Calculated properties

Crystal	Space group	Method	Energy of mixing from TiRh2Co and TiRh2Fe in the P4/mmm structure [meV/atom]	Poisson's ratio (Hill average)	Longitudinal speed of sound in a polycrystal [km/s]	Transverse speed of sound in a polycrystal [km/s]	Elastic Debye temperature [K]
Ti3Rh6Fe2Co	C2/m	DFT-PBEsol	-2.245	0.288	6.156	3.359	473.1